Computed values

clean MgO(100) surface, ordered monolayer of the thiol C8H18S (R-SH → RS* + H*, R = octyl, H* on a surface anion), molecular coverage 4.55 nm⁻², 2 per periodic cell
functional: r2SCAN+rVV10 on rev-vdW-DF2 geometries
remark: not checked against measurements; protons moved, so the layer isn't quite the equation's product
average reaction energy per adsorbate (uncoated surface and gas as reference, negative = favourable): -1.26 eV

step CH₃CH₂OH* + Br* → CH₃CH₂O* + HBr* on Mo(110) with a preadsorbed Br coverage of 5.3 nm⁻², supercell area of 1.12 nm²
functional: r2SCAN+rVV10//rev-vdW-DF2
remark: the same calculation in rev-vdW-DF2 missed its lab check on clean surfaces' barriers; the layer rearranges into a higher form than its reference, and a lower one may exist
transition-state energy relative to the separately adsorbed reactants: 1.21 eV
reverse E_a relative to isolated adsorbed products: 0.37 eV
change in transition-state energy from the clean surface, with both energies relative to the gas: 0.62 eV

4H-SiC(0001), with one H on each top Si atom, etch step (*C)3Si• + Cl2(g) → (*C)3SiCl + Cl(g) (the dangling bond taking Cl from Cl2), 0.98 nm² cell
functional: HSE06-D3(BJ)//r2SCAN+rVV10
remark: on the hexagonally stacked one of this polytype's two terraces
calculated gap between the highest occupied and lowest unoccupied levels of the thin slab before reaction, including surface states: 2.21 eV
energy of the highest occupied state of the initial slab, referenced to vacuum: -5.63 eV
pre-reaction lowest unoccupied energy level of the slab with respect to vacuum: -3.42 eV
calculated band gap E_g of the thin slab after reaction (surface states included, any gas-phase product removed): 3.42 eV
highest occupied energy level of the slab relative to vacuum after the reaction step and removal of any gaseous product: -6.67 eV
lowest unoccupied energy level of the slab relative to vacuum after the reaction step and removal of any gaseous product: -3.25 eV

S monomer on Rh(100)
functional: r2SCAN+rVV10
remark: this method missed its lab check on barriers; the program warned about an electronic state
minimum activation energy for surface diffusion by hopping: 1.155 eV

amorphous In-Ga-Zn oxide (In:Ga:Zn = 1:2:1), O atom (bonded to 1 In, 2 Ga and 1 Zn; 3.19 Å from the defect) at an O vacancy with one H 3.9 Å away (charge -1; as H on metal; the missing O was bonded to 1 In, 2 Ga and 1 Zn; the metals nearest to the vacant site are Ga at 1.8 Å, In at 2.0 Å, In at 2.2 Å, Zn at 2.5 Å and In at 3.2 Å)
functional: HSE06 on r2SCAN geometries
remark: such values missed their lab check; a learned potential made the glass; the structure isn't a minimum in HSE06; metals trap two of the electrons, and in HSE06 such forms are almost never as stable as charge +1
electric quadrupole coupling constant C_Q of the O-17 nucleus: 2.20 MHz

reaction Al(CH₃)₂Cl* → Al(CH₃)Cl* + CH₃* on the Al/Sc termination of Al₃Sc(111) precovered by Br at 7.7 per nm², supercell area of 1.16 nm²
functional: harmonic transition-state theory on optB88-vdW//rev-vdW-DF2
remark: the same calculation in rev-vdW-DF2 missed its lab check on clean surfaces' barriers; may be too fast, as any rise to the separated fragments isn't counted
log10(k_f/s⁻¹) at 200 °C: -10.7
log10(k_f/s⁻¹) at 300 °C: -7.1
log10(k_f/s⁻¹) at 400 °C: -4.5
log10 γ (reaction probability per gas-phase collision with the surface, no blocking by the layer, 300 °C): -18.7

quartz (silica) (space group P3₂21), substitutional zirconium impurity at the silicon site paired with a substitutional hafnium impurity at the silicon site, charge +1, spin 1/2, about C1 symmetry, nucleus: Hf with 4 O at 1.90 to 2.08 Å, part of the defect, 2.08 Å from the atom with the most spin
functional: DFT-HSE06
remark: the isotropic part lacks core polarization
Hf-177 isotropic HFCC: -26.1 MHz
¹⁷⁷Hf anisotropic hyperfine parameter b (A∥ = a + 2b): 4.33 MHz

AlH₃(N(CH₃)₃)* → AlH₃* + N(CH₃)₃* on the Al-terminated NiAl(100) surface
functional: harmonic transition-state theory on r2SCAN+rVV10//rev-vdW-DF2
remark: the same calculation in rev-vdW-DF2 missed its lab check on barriers
log10(k_f/s⁻¹) at 200 °C: 1.5
log10(k_f/s⁻¹) at 300 °C: 3.7
log10(k_f/s⁻¹) at 400 °C: 5.3
log10 of the reverse rate coefficient in s⁻¹ per surface site at 300 °C, for unit coverages of the reacting species: 5.7
log10 of the reaction probability per incident gas molecule at 300 °C: 0.0

bilayer of H-WSTe (Te-W-S from the bottom) on H-WSTe (S-W-Te from the bottom) in AbA CbC stacking, atomic planes listed from the bottom, A/B/C for anions and a/b/c for cations
functional: HSE06 on r2SCAN+rVV10 geometries
remark: not checked against measurements
calculated energy gap: 1.59 eV

the reaction Cu(CH3)* + H* → Cu* + CH4* on Al/Cu-terminated η2-CuAl(001) (axes b < c < a)
functional: harmonic transition-state theory on rev-vdW-DF2
remark: this method missed its lab check on barriers
log10 of the reverse rate coefficient in s⁻¹ per surface site at 300 °C, for unit coverages of the reacting species: 3.5

Ni₂Si (dinickel silicide) (space group Pnma), bound Cl–vacancy pair, with the vacancy on the Si site,, Cl neighboring 9 Ni, incl. Si vacancy formation, μ_Cl from Cl₂(g), μ_Si from pure Si
functional: RPBE on rescaled r2SCAN geometries
remark: not checked against measurements
energy of solution ΔE_sol (ZPE not included): 3.80 eV
solution energy E_sol with r²SCAN ZPE: 3.82 eV

Wulff shape of β (C2/m) Ga2O3, with water at a chemical potential of -1.0 eV from a free molecule's energy at 0 K, built from the faces (-201), (001), (010), (100)
functional: r2SCAN+rVV10
remark: not checked against measurements
contribution of (100) facets to the total surface area: 23 %
contribution of (001) facets to the total surface area: 29 %
contribution of (-201) facets to the total surface area: 20 %
contribution of (010) facets to the total surface area: 28 %

β-Si₃N₄(0001) with NH₂ and NH coverages of 6.0 and 6.0 nm⁻², etch step (*N)2(*NH)Si(OH) + H2O(g) + NH3(g) → (*N)(*NH)Si(OH)2 + *NH + NH3(g) (H2O breaking the Si-N back bond (to *N), with NH3 as the proton's relay), cell area 1.50 nm²
functional: HSE06-D3(BJ)//r2SCAN+rVV10 with a CCSD(T) cluster correction
remark: not checked against measurements
coadsorption energy E_coads of both reactant molecules (negative = bound): -0.85 eV
reaction energy from separated reactants to separated products: 1.02 eV
energy of reaction from infinitely separated reactants to surface-bound products prior to desorption: 0.72 eV

W2N (space group I41/amd), free-standing 0.43 nm thick (100) film, 2 atomic layers, 300 K, current along [010]
functional: RPBE on rescaled r2SCAN geometries
remark: not checked against measurements
width-normalised Sharvin conductance G_Sh/W: 6.39 G₀/nm
ballistic electrical conductance divided by cross-section area: 1.14 ×10¹⁵ S/m²
ballistic G/A as a fraction of the bulk value: 1.29
conductivity relative to bulk at the same constant relaxation time: 1.18

gaseous ZrEt4, name: tetraethylzirconium
functional: binary-encounter-Bethe (BEB) theory on G0W0 levels//ωB97X-D3(BJ)
remark: not checked against measurements
electron-impact ionisation rate coefficient for Maxwellian electrons at kT = 2 eV: 1.2e-15 m³/s
electron-impact ionisation rate coefficient for Maxwellian electrons at kT = 3 eV: 8.4e-15 m³/s
electron-impact ionisation rate coefficient for Maxwellian electrons at kT = 5 eV: 4.9e-14 m³/s
electron-impact ionisation rate coefficient for Maxwellian electrons at kT = 10 eV: 2.4e-13 m³/s

gas-phase dissociative ionization e⁻ + NbF4(OiPr) → NbF4 + OiPr⁺ (rearranged) + 2 e⁻
functional: r2SCAN-D4//ωB97X-D3(BJ)
remark: not checked against measurements
thermodynamic threshold energy at 0 K: 9.75 eV

H interstitial close to the Ge(110)/GeO₂ interface, 2.4 Å into Ge from interface 2, 2 Ge bonds at q = +1, 1 Ge bonds at q = -1
functional: TASK
remark: one site in one model; shallow levels aren't counted
energetically favored charge state with E_F at the VBM of germanium: 1 e
q at E_F = E_CBM of Ge: -1 e

bilayer of HfSSe (Se-Hf-S from the bottom) on HfSSe (S-Hf-Se from the bottom) midway between AbC AbC and AbC BcA stacking, atomic planes listed from the bottom, A/B/C for anions and a/b/c for cations
functional: rev-vdW-DF2
remark: not checked against measurements; sensitive to the choice of valence shells
relative stacking energy (AbC AbC taken as zero): 29.59 meV per unit cell
van der Waals gap (distance between facing atomic planes): 3.207 angstrom

InGaZnO₄ (amorphous, surface OH: 6.9 nm⁻²), band of the bend of OH bonded to Ga and Ti (the lower in wavenumber of 2 such; one mode per cell) at the reacting site after the step O-H* + TiCl4 → O-TiCl3* + HCl, 1.2 nm² surface cell
functional: rev-vdW-DF2
remark: such values missed their lab check in r2SCAN+rVV10; one small patch, and a learned potential made the glass; the product may have lower forms
harmonic frequency ω: 562 1/cm

Si(001)-(2×1), bare except at the reaction site, reaction SnCl3* → SnCl2* + Cl* (decomposition of an adsorbed fragment; the group's Cl moves to a surface Si atom that is three or more bonds from its site, and its Sn atom bonds to a surface Si atom that is three or more bonds from its site) at the two atoms of one dimer (Si-SnCl3 and Si-Cl), 2.36 nm² supercell
functional: rev-vdW-DF2//r2SCAN+rVV10
remark: r2SCAN+rVV10 missed its lab check on barriers; a higher saddle may lie on the way; may be too high, as neighbouring dimers tilt alike at a saddle; the saddle covers only a later part of the step; the surface rearranged as it relaxed
E_a from the start of the path: 0.16 eV
ΔE‡_overall, largest rise from any state to a subsequent one: 0.18 eV

bilayer of GaSe-type In2SSe (Se-In-In-S from the bottom) on GaSe-type In2SSe (S-In-In-Se from the bottom) in AbbA AbbA stacking, atomic planes listed from the bottom, A/B/C for anions and a/b/c for cations
functional: HSE06-D3(BJ) on r2SCAN+rVV10 geometries
remark: not checked against measurements; sensitive to the layer spacing, which this method didn't relax
E − E(AbbA BccB): 126.95 meV per unit cell

amorphous indium gallium oxide with an atomic In:Ga ratio of 1:2, Ga atom (bonded to 4 O; 2.83 Å from the defect) at an O vacancy with one H 3.4 Å away (charge +1; as H on metal; the missing O was bonded to 1 In and 3 Ga; the metals nearest to the vacant site are Ga at 1.8 Å, Ga at 2.0 Å, Ga at 2.2 Å, In at 2.7 Å and Ga at 3.3 Å)
functional: DFT-r2SCAN
remark: such values missed their lab check; a learned potential made the glass
⁷¹Ga quadrupolar coupling constant C_Q: 29.4 MHz
quadrupolar asymmetry: 0.48

H(ads) on RuAl(100) (Al termination, PF₃ precoverage 1.9 nm⁻²), supercell area of 1.07 nm²
functional: rev-vdW-DF2
remark: this method missed its lab check on clean surfaces
energy of formation from H₂(g): -0.31 eV
adsorption energy penalty vs. the clean surface (positive = weaker binding): -0.12 eV

gaseous RhCl4, name: rhodium tetrachloride
functional: G0W0@ωB97X-D3(BJ)//ωB97X-D3(BJ)
remark: not checked against measurements
BE of occupied level 13 (levels counted from the highest, degeneracies grouped): 14.9 eV
BE of occupied level 14 (levels counted from the highest, degeneracies grouped): 14.9 eV
BE of occupied level 15 (levels counted from the highest, degeneracies grouped): 15.2 eV
BE of occupied level 16 (levels counted from the highest, degeneracies grouped): 15.2 eV
BE of occupied level 17 (levels counted from the highest, degeneracies grouped): 25.1 eV
BE of occupied level 18 (levels counted from the highest, degeneracies grouped): 25.5 eV